According to r²SCAN, the (31-2) monoclinic Zr₂Al₅Si surface (space group #12) has an E_vac − EF of 4.09 eV.

At the PBEsol level, the (221) A15 Mo₃Ir surface shows an E_vac − EF of 4.43 eV.

At the r²SCAN level, the (11-20) rhombohedral TiTa₃CoOs₃Sb₄ surface (space group #160) (nonmagnetic calculation) shows an E_vac − EF of 4.51 eV.

According to r²SCAN, the (010) monoclinic ScV₂MoC₃H surface (space group #12) has an E_vac − EF of 3.67 eV.

According to r²SCAN, the (10-14) surface of NaSn4As3 (space group R-3m) has an E_vac − EF of 4.41 eV.

According to r²SCAN, the (112) tetragonal ErScNb₂Ru₄ surface (space group #123) has an E_vac − EF of 4.01 eV.

At the r2SCAN+rVV10 level, the (0001) trigonal PbPt₂Te₃ surface (space group #164) shows an E_vac − EF of 3.99 eV.

At the r²SCAN level, the (001) monoclinic Sc₄SbSeBr₄ surface (space group #10) shows an E_vac − EF of 3.85 eV.

At the PBEsol level, the (001) monoclinic CoNi₂Si₆ surface (space group #15) (nonmagnetic calculation) shows an E_vac − EF of 4.83 eV.

According to PBEsol, the (201) monoclinic Zr₄N₅ surface (space group #12) has an E_vac − EF of 3.47 eV.

At the r²SCAN level, the (112) surface of Hf2Ni (space group I4/mcm) (no spin) shows an E_vac − EF of 3.78 eV.

According to r²SCAN, the (212) tetragonal Ti₂Ni₂Sn surface (space group #136) (nonmagnetic calculation) has an E_vac − EF of 4.23 eV.

At the r2SCAN+rVV10 level, the (310) surface plane of zircon-type terbium chromate(V) shows an E_vac − EF of 5.16 eV.

According to r²SCAN, the (0001) surface of Na2Ca2N (space group R-3m) has an E_vac − EF of 2.83 eV.

According to r²SCAN, the (001) surface of Cu3Al (space group Pmmn) has an E_vac − EF of 4.77 eV.

According to r²SCAN, the (001) tetragonal CsRu₂P₂ surface (space group #139) has an E_vac − EF of 0.73 eV.

According to r²SCAN, the (31-1) monoclinic Zr₂V₂C₃ surface (space group #12) has an E_vac − EF of 3.84 eV.

According to r²SCAN, the (100) cubic ThCoSb surface (space group #216) (nonmagnetic calculation) has an E_vac − EF of 3.32 eV.

At the r²SCAN level, the (10-10) surface of WB4 (space group P63/mmc) shows an E_vac − EF of 5.37 eV.

According to r²SCAN, the (11-24) hexagonal ordered Ba₀.₅Ca₀.₅Hg₂ surface (space group #191) has an E_vac − EF of 3.02 eV.

According to r2SCAN+rVV10, the (021) surface of InSb-IV (space group Cmcm) has an E_vac − EF of 4.43 eV. Experimentally, InSb (F-43m) has a work function of 4.77 eV (300 K, photoelectric emission).

According to r2SCAN+rVV10, the (02-21) trigonal Sn₂Sb surface (space group #164) has an E_vac − EF of 4.25 eV.

According to r²SCAN, the (110) orthorhombic V₂BeSi₃ surface (space group #20) has an E_vac − EF of 4.68 eV.

At the r²SCAN level, the (211) surface of Tm5As2S4 (space group P2/m) shows an E_vac − EF of 3.37 eV.

At the r2SCAN+rVV10 level, the (110) orthorhombic LaMgSb₂ surface (space group #57) shows an E_vac − EF of 4.27 eV.

At the r²SCAN level, the (100) tetragonal SrAu₂Sn₂ surface (space group #129) shows an E_vac − EF of 3.97 eV.

At the r²SCAN level, the (001) orthorhombic La₆TiRu₂N₉ surface (space group #71) shows an E_vac − EF of 2.39 eV.

At the LDA level, the (103) tetragonal CaPt₂Be₂ surface (space group #139) shows an E_vac − EF of 4.33 eV.

At the r2SCAN+rVV10 level, the (10-14) surface of BiSnSe2 (space group R-3m) shows an E_vac − EF of 3.88 eV.

At the r²SCAN level, the (130) orthorhombic Ni₃Si₂ surface (space group #63) (nonmagnetic calculation) shows an E_vac − EF of 4.84 eV.

According to r²SCAN, the (100) surface of Ni2B (space group Fm-3m) (no spin) has an E_vac − EF of 5.44 eV.

At the r²SCAN level, the (221) surface of Ta3O2 (space group P4/mmm) shows an E_vac − EF of 3.62 eV.